DFT results

At the HSE06 level, VPt (P4/mmm) (+2% biaxial strain in the (001) plane, other dimensions held) shows a lowest optical phonon at the zone centre (negative if imaginary) of 162.7 cm⁻¹. At the PBEsol level, chalcopyrite CdSiP2 (uniaxially strained by +1% along [100]) shows a lowest optical phonon at the zone centre (negative if imaginary) of 64.11 cm⁻¹. According to r²SCAN, FeIr7 (Fm-3m) (at 15 GPa) (remark: not the ground state) has a lowest optical phonon at the zone centre (negative if imaginary) of 95.86 cm⁻¹. At the rVV10 level, NbS2 (R-3m) (-1.5% biaxial strain in the (0001) plane) shows a lowest optical phonon at the zone centre (negative if imaginary) of 209.2 cm⁻¹. According to r²SCAN, CdHg4SeTe4 (R3m) (+4.5% biaxial strain in the (11-20) plane) has a lowest optical phonon at the zone centre (negative if imaginary) of 15.65 cm⁻¹. According to PBEsol, Mg6SeSTe4 (C2/m) has a lowest optical phonon at the zone centre (negative if imaginary) of 48.12 cm⁻¹. At the r²SCAN level, SnAgCuY2 (Amm2) shows a lowest optical phonon at the zone centre (negative if imaginary) of 70.82 cm⁻¹. According to r²SCAN, RhCoTa (C2/m) has a lowest optical phonon at the zone centre (negative if imaginary) of 109.4 cm⁻¹. At the HISS level, W2NbC2N (Amm2) shows a lowest optical phonon at the zone centre (negative if imaginary) of 208.8 cm⁻¹. According to PBEsol, MoWC (P-3m1) has a lowest optical phonon at the zone centre (negative if imaginary) of 78.98 cm⁻¹, a resistivity from phonons at 300 K (in the basal plane) of 16.93 μΩ cm, a resistivity from phonons at 300 K (along c) of 14.56 μΩ cm, an electron-phonon coupling constant λ of 0.466 and an electrons' mean free path at 300 K of 6.046 nm. At the r²SCAN level, wurtzite CdS (uniaxially strained by +2% along [11-20]) shows a lowest optical phonon at the zone centre (negative if imaginary) of 41.96 cm⁻¹, a mean lattice thermal conductivity at 300 K of 14.45 W/(m K), a lattice thermal conductivity across the c axis at 300 K of 14.39 W/(m K), a lattice thermal conductivity along the c axis at 300 K of 14.57 W/(m K) and a mean lattice thermal conductivity at 300 K with a single isotope of each element of 15.17 W/(m K). As measured, unstrained CdS (P63mc) has a thermal conductivity of 0.16 W/(cm K) (283 K). As measured, unstrained CdS (greenockite, P63mc) has a thermal conductivity of 14 W/(m K) (in the basal plane) and a thermal conductivity of 16 W/(m K) (along c). According to PBEsol, Pd3Pt4Si (I4/mmm) (shear strain of +1.12% between the [110] and [001] directions) has a lowest optical phonon at the zone centre (negative if imaginary) of 74.11 cm⁻¹.